Calculated properties

r2SCAN meta-GGA gives BaMg5P4 (P-3m1) a static ε_r of 18.6.
r2SCAN meta-GGA predicts that BaCa4O5 (C2/m) has a static ε_r of 23.3.
r2SCAN meta-GGA gives Rb2GaScO4 (P2/m) a static ε_r of 16.9.
DFT (PBEsol) predicts that SrB2SiO6 (R-3) has a static ε_r of 9.0.
r2SCAN meta-GGA gives 2H-SiC (P63mc) (biaxial ε_∥ = +0.8%, (11-20) plane) a static ε_r of 10.1. As measured, unstrained SiC (phase not stated) has a static permittivity of 9.72 (single crystal, infrared Lorentz oscillator parameter).
DFT (PBEsol) predicts that BeZn4Se5 (R3m) has a static ε_r of 9.8.
DFT (PBEsol) gives CuAlSeS (Cc) a static ε_r of 9.5.
DFT (PBEsol) predicts that Ca2MgTeO6 (C2/m) has a static ε_r of 17.5.
r2SCAN meta-GGA predicts that CsKH2S2 (Pm) (+2% biaxial strain in the (100) plane) has a static ε_r of 8.9.
r2SCAN+D3(BJ)-ATM gives CsSrCO3F (P-6m2) (biaxial ε_∥ = -0.75%, (11-20) plane) a static ε_r of 6.4.
DFT (PBEsol) gives Hf3ZrO8 (P1) a static ε_r of 23.2.
r2SCAN meta-GGA gives BiOF (P63mc) (remark: doubtful: two programs disagree under PBEsol) a static ε_r of 130.4.
DFT (PBEsol) gives SrAl2S2Se2 (Cccm) a static ε_r of 9.2.
r2SCAN meta-GGA gives tetrarooseveltite (BiAsO4) (biaxial ε_∥ = -1.5%, (110) plane) a static ε_r of 29.8.
DFT (PBEsol) gives Ba2MgH6 (P-3m1) a static ε_r of 13.9.
DFT (PBEsol) gives RbIn2TlSe4 (P-6m2) (biaxial ε_∥ = +2%, (10-10) plane) (remark: doubtful) a static ε_r of 21.8.
r2SCAN meta-GGA gives AlRhF6 (R-3) (+3% [1-100] uniaxial strain) a static ε_r of 5.0.
r2SCAN+D3(BJ) predicts that vacancy-ordered double perovskite Rb2SnCl6 (Fm-3m) (+2% uniaxial strain along [001], other dimensions held) has a static ε_r of 6.2.
r2SCAN+D3(BJ)-ATM gives RbAuF6 (R-3) a static ε_r of 4.4.
DFT (PBEsol) predicts that Ca2BeN2 (I4/mmm) (remark: doubtful) has a static ε_r of 15.5.
r2SCAN meta-GGA predicts that Ca3AlGa2Si2NbO14 (C2) has a static ε_r of 20.2.
DFT (PBEsol) gives Rb2LiOCl (P4/mmm) a static ε_r of 9.1.
r2SCAN+D3(BJ)-ATM gives Rb3TaSe2Po2 (Fmm2) a static ε_r of 7.3.
r2SCAN+D3(BJ)-ATM predicts that Ba3GeO5 (P-43m) has a static ε_r of 15.3.